Calculated properties

With vdW-DF-cx, we obtain for AlZn₂Pt (space group P6₃/mmc) a DOS near EF (about ±0.4 eV) of 0.219 states/eV per atom.
With WC, we obtain for FeYSi (space group P4/nmm) a DOS near EF (about ±0.4 eV) of 0.887 states/eV per atom.
With r²SCAN, we obtain for neutral interstitial zinc in Zn₃Ag₉La (space group P1̄) (26-atom supercell) a DOS near EF (about ±0.4 eV) of 0.359 states/eV per atom.
Calculations on Pb₃SnAu₂Sr₃ (space group Cm) with r²SCAN yield a DOS near EF (about ±0.4 eV) of 0.375 states/eV per atom, a G_Hill of 18.06 GPa, a polycrystalline Young's modulus (Hill) of 47.23 GPa, a maximum zone-centre phonon frequency ω_max of the modelled cell of 148.1 cm⁻¹, a Sr₃Au₂Sn₄–Sr₃Au₂Pb₄ mixing energy (C2/m endmembers as reference) of 5.760 meV/atom and a VRH Poisson's ratio of 0.307.
Calculations on W substituting for Ta (next to 8 Ta) in Ta8Pt (space group Fmmm) (1 in 32) with SG4 yield a DOS near EF (about ±0.4 eV) of 0.871 states/eV per atom.
With r²SCAN+SOC, we obtain for a neutral In vacancy (6-fold site) in a sheet of In3Se4 (28-atom cell) a DOS near EF (about ±0.4 eV) of 0.074 states/eV per atom.
Calculations on lithium replacing iridium in A15 IrCr₃ (substituted fraction x = 1/8) with HSE06 yield a DOS near EF (about ±0.4 eV) of 0.771 states/eV per atom.
Calculations on TiHfN (space group P3m1) with r²SCAN+D3(BJ)-ATM yield a DOS near EF (about ±0.4 eV) of 0.685 states/eV per atom.